Within HSE06, ScNiAs (space group F4̄3m) (remark: doubtful) is found to have a mean electron mass of 0.75 m_e.
Within r²SCAN+D3(BJ), ZrTi2S3Se3 (space group P3m1) is found to have a volume of 22 Å³/atom.
Within PBEsol, Hf₄AuC₂As (space group P6̄m2) is found to have a calculated band gap of 0.0 eV.
Within LDA, ordered Al₀.₂₅Ga₀.₇₅P₀.₅Sb₀.₅ (space group C2) (-2% biaxial strain in the (100) plane) is found to have a calculated band gap of 0.9 eV.
Within r²SCAN, La4Ti3O12 (space group R-3) (+1.5% biaxial strain in the (0001) plane) is found to have a lowest optical phonon at the zone centre (negative if imaginary) of 80.72 cm⁻¹, a mean electronic relative permittivity of 5.492, a long-wavelength refractive index (mean over directions) of 2.344 and a birefringence (extraordinary less ordinary index) of -0.171.
Within optB88-vdW, SrCa2Te3 (space group P-3m1) is found to have a mean electron mass of 0.33 m_e.
Within r²SCAN, LaLuCo₂Si₂ (space group Imma) is found to have a volume of 19 Å³/atom.
FrAlO₂ (space group Fd3̄m) was studied in r²SCAN, where its mean electron mass equals 0.28 m_e.
Within HISS, RbAgH2I4 (space group I222) (remark: without LO-TO splitting) is found to have a top optical phonon of 668 cm-1.
MnCuFe₂Pt₂Ni₆ (space group I4mm) was studied in r²SCAN, where its volume equals 12 Å³/atom.
Cs₂MgSnCl₆ (space group Fm3̄m) was studied in r²SCAN, where its energy of formation equals -1.9 eV/atom.
Within HSE06, Al7As5Sb2 (space group R3m) (at 6 GPa) is found to have a lowest optical phonon at the zone centre (negative if imaginary) of 34.03 cm⁻¹.
SrCaMgAsBi (space group Cmc21) was studied in HSE06, where its calculated smallest direct gap equals 1.333 eV.
Mg₂Zn₃CdS₂Se₄ (space group P1) (-1.5% biaxial strain in the (100) plane) was studied in PBEsol, where its lowest optical phonon at the zone centre (negative if imaginary) equals 47.89 cm⁻¹.
Within SevenNet-0 (machine-learned potential), CuAs₃O₈ (space group C2/m) (remark: without LO-TO splitting) is found to have a top optical phonon of 863 cm-1.
Within LDA, YHfPt₄Al₂ (space group P6̄m2) (remark: doubtful: it includes the strain energy of another functional's geometry) is found to have an energy of formation of -1.2 eV/atom.
Ta3V (space group Cmcm) was studied in r²SCAN, where its calculated band gap equals 0.0 eV.
Within PBEsol+SOC, HfSiO4 (space group I41/amd) is found to have a lowest optical phonon at the zone centre (negative if imaginary) of 135.6 cm⁻¹.
ordered Mg₀.₅Cd₀.₅Te (space group P4̄m2) was studied in r²SCAN+D3(BJ), where its volume equals 34 Å³/atom.
Within PET-OMAD-S (machine-learned potential), ordered W₀.₅Mo₀.₅Pt (space group P4/mmm) is found to have a bulk modulus of 294 GPa.
Cu₂SnBr₆ (space group R3̄) (at 2 GPa) was studied in PET-MAD-S 1.6+D3(BJ) (machine-learned potential) (remark: without LO-TO splitting), where its top optical phonon equals 216 cm-1.
Sc3Ni2Zn (space group P4/mmm) was studied in r²SCAN, where its volume equals 16 Å³/atom.
Within r²SCAN+D4, Cs₃Au₂Cl₂Br₃ (space group I4/mmm) is found to have a volume of 37 Å³/atom.
Y₄SbS₃ (space group Cmmm) was studied in HSE06, where its energy of formation equals -2.0 eV/atom.